Computed values

formula; space group; theory; result
Ti2Au2AlTl; P-4m2; PET-OMat-S (machine-learned potential); wavenumber of the lowest-lying optical phonon at the Brillouin zone centre (negative if imaginary) 74.52 cm⁻¹
Co2Ni3PtGe6; Pm; MACE-MPA-0 (machine-learned potential); wavenumber of the lowest-lying optical phonon at the Brillouin zone centre (negative if imaginary) 68.13 cm⁻¹
CuSbTe3; Cmc21; GGA-PBEsol; wavenumber of the lowest-lying optical phonon at the Brillouin zone centre (negative if imaginary) 14.73 cm⁻¹
NaHTe; P4/nmm; DFT-LDA; "wavenumber of the lowest-lying optical phonon at the Brillouin zone centre (negative if imaginary) -206.6 cm⁻¹; absorption edge at α = 10 μm⁻¹ 3.464 eV; reflectance (589 nm) 19.16 %; 589 nm refractive index 2.555; k at 589 nm 0.052; 193 nm refractive index 1.075"